Calculated properties

| Formula | Case | Theory | Remark | Result |
|---|---|---|---|---|
| layered hexagonal phase of Al₀.₈₃Sc₀.₁₇N with an indium cation fraction of 8.33%, constrained to stay flat | stress-free, Al₃₆Sc₈In₄N₄₈ SQS supercell, one configuration | r2SCAN+rVV10 | - | effective coordination number of Al 4.5; average length of bonds to Al 1.966 angstrom; effective coordination number of In 4.9; average length of bonds to In 2.152 angstrom; effective coordination number of Sc 4.9; average length of bonds to Sc 2.103 angstrom |
| wurtzite AlN alloyed with Zn and Si at 8.33% and 8.33% of the cation sites, respectively | (0001) film, +3% epitaxial strain, one Al₄₀Zn₄Si₄N₄₈ SQS supercell | r2SCAN+rVV10 | - | effective coordination number of Al 3.9; average length of bonds to Al 1.911 angstrom; effective coordination number of Zn 4.0; average length of bonds to Zn 2.046 angstrom; effective coordination number of Si 3.9; average length of bonds to Si 1.799 angstrom |
| Al/Ta co-doped tetragonal ZrO₂ (P42/nmc) with 6.25% Al and 6.25% Ta on the cation sites | stress-free, Zr₂₈Al₂Ta₂O₆₄ SQS supercell, one configuration | r2SCAN+rVV10 | - | effective coordination number of Al 4.0; average length of bonds to Al 1.812 angstrom; effective coordination number of Zr 6.3; average length of bonds to Zr 2.134 angstrom; effective coordination number of Ta 6.0; average length of bonds to Ta 2.006 angstrom |
| layered hexagonal (held flat) AlN with Mg on 25% of the cation sites and Zr on 25% of the cation sites | stress-free, one quasi-random Al24Mg12Zr12N48 cell | r2SCAN+rVV10 | - | effective coordination number of Al 4.3; average length of bonds to Al 1.971 angstrom; effective coordination number of Mg 4.7; average length of bonds to Mg 2.126 angstrom; effective coordination number of Zr 4.7; average length of bonds to Zr 2.108 angstrom |
| layered hexagonal (held flat) AlN with Sc on 8.33% of the cation sites | clamped to the wurtzite phase's (0001) plane at -1% biaxial strain, one quasi-random Al44Sc4N48 cell | r2SCAN+rVV10 | - | effective coordination number of Al 3.4; average length of bonds to Al 1.803 angstrom; effective coordination number of Sc 4.2; average length of bonds to Sc 1.997 angstrom; effective coordination number of N 3.3; average length of bonds to N 1.812 angstrom |
| wurtzite Al₀.₇₅Sc₀.₂₅N with Zn on 4.17% of the cation sites and O on 4.17% of the anion sites | stress-free, Al₃₄Sc₁₂Zn₂N₄₆O₂ SQS supercell, one configuration | r2SCAN+rVV10 | - | effective coordination number of Al 4.0; average length of bonds to Al 1.898 angstrom; effective coordination number of Sc 4.0; average length of bonds to Sc 2.071 angstrom; effective coordination number of Zn 3.7; average length of bonds to Zn 2.025 angstrom |
| rocksalt-structured Al₀.₆₇Sc₀.₃₃N with substitutional Gd at a cation fraction of 8.33% | stress-free, Al₂₈Sc₁₆Gd₄N₄₈ SQS supercell, one configuration | r2SCAN+rVV10 | - | effective coordination number of Al 5.6; average length of bonds to Al 2.081 angstrom; effective coordination number of Sc 5.7; average length of bonds to Sc 2.185 angstrom; effective coordination number of Gd 5.9; average length of bonds to Gd 2.300 angstrom |
| Al-doped, O-deficient tetragonal Hf₀.₅Zr₀.₅O₂ (P42/nmc) with Al on 6.25% of cation sites and compensating vacancies on 1.56% of O sites | in-plane cell vectors of the polar phase's (001) plane scaled by -3% biaxial strain, own orientation of lowest energy, one special quasi-random Hf₁₅Zr₁₅Al₂O₆₃ cell | r2SCAN+rVV10 | the tetragonal cell is distorted, and is tetragonal only on average | effective coordination number of Al 4.0; average length of bonds to Al 1.787 angstrom; effective coordination number of Hf 6.2; average length of bonds to Hf 2.100 angstrom; effective coordination number of Zr 6.5; average length of bonds to Zr 2.129 angstrom |